Calculated properties

When a C atom (in C6H18N3Ti; bonded to 3 H and N; one of 6 alike) of the adsorbed product of the step Ti(NMe2)4 → Ti(NMe2)3* + NMe2* on bare Pt(111) slab (adsorbate coverage of 0.94 per nm²) is calculated with RPBE ΔSCF on r²SCAN+rVV10 geometries (remark: not checked against measurements; the program warned about the relaxation's electronic state; the product may have lower forms), the core-level C 1s binding-energy shift (relative to C bonded to 3 H and N in gaseous Ti(NMe2)4, a mean over 8 such atoms, after adding the adsorbate-free surface's work function) is 0.00 eV.
We ran RPBE//r²SCAN+rVV10 on the reaction O-H* + Pd(acac)2 → O-Pd(acac)* + Hacac (first ligand exchange) on α-cristobalite SiO$_2$(101) with a single-silanol density of 4.9 nm⁻² (in-plane supercell area of 1.63 nm²) (remark: not checked against measurements) and found that its adsorption energy before reaction (negative if bound) is 0.16 eV, its reaction energy (from the separated reactants to the separated products) is 1.55 eV, its reaction energy (from the separated reactants to the separated products, at the best site found) is 1.01 eV, its reaction energy (from the separated reactants to the adsorbed products, before desorption) is 1.00 eV and its desorption energy of the gaseous product is 0.55 eV.
When Ba on Zn's site in wurtzite ZnO in P63mc (neutral, averaged over directions) is calculated with HSE06 (partly with r²SCAN force constants) + T-matrix and Boltzmann transport (remark: the same calculation in r2SCAN missed its lab check; may not be converged in the phonon mesh), the threshold defect concentration (lowering the lattice thermal conductivity at 300 K by 10%) is 4.1e+18 cm⁻³ and the threshold defect concentration (lowering the lattice thermal conductivity at 300 K by 50%) is 1.1e+20 cm⁻³.
When the reaction Si-O + NH3 → Si-NH2 + H-O of one molecule with one Si-O bond in x = 1.5 composition of a-SiOₓ modeled by Si$_{44}$O$_{66}$ (attack at the Si of one SiO4 unit, 1.61 Å bond taken as typical, leaving O shared by 2 Si with a bridging angle of 165°) is calculated with rev-vdW-DF2 on r²SCAN+rVV10 geometries (remark: barely checked against measurements; the glass is a bond-switching model; probably about 0.2 eV too low, to judge by coupled cluster on molecules), the transition-state energy (relative to the free gas and the empty glass) is 1.96 eV.
When HCOO adsorbed on the Ir(111) surface with 1.9 preadsorbed acetylacetonate ligands per nm² (1.61 nm² cell, acac: acetylacetonate) is calculated with rev-vdW-DF2 (remark: this method missed its lab check on clean surfaces), the formation energy (against H2O(g), CH4(g) and H2(g)) is 1.02 eV.
When substitutional P on the Si site next to substitutional Ti on the Hf site in zircon-type hafnium orthosilicate (charge -1, spin 1, about Cs symmetry, nucleus: P with 4 O at 1.51 to 1.56 Å, part of the defect, 3.17 Å from the atom with the most spin) is calculated with PBEsol on HSE06 geometries, the net spin on the atom (in its Voronoi cell) is 0.007 electrons.
When F bound to the C vacancy in molybdenum monocarbide in P$\bar{6}$m2, #187 is calculated with r²SCAN+rVV10 on rescaled r²SCAN geometries (remark: not checked against measurements), the log10 of the vacancies per host atom needed to trap half of the F (100 °C) is -66.7, the log10 of the vacancies per host atom needed to trap half of the F (400 °C) is -37.0 and the log10 of the vacancies per host atom needed to trap half of the F (800 °C) is -23.1.
We ran r²SCAN molecular dynamics on the recoil ejection of HfF from the surface of initially bare amorphous HfO$_2$, then with 0.8 HF per nm² added (1.19 nm² cell, 0 K, initial velocity along the outward normal given to the whole HfF unit, which is anchored by 5 Hf-O bonds and whose Hf sits 2.00 Å below the top atom) (remark: not checked against measurements; a learned potential made the glass) and found that its outward kinetic energy left to the HfFO2 once it has escaped (estimated after a recoil of 27.29 eV) is 2.97 eV.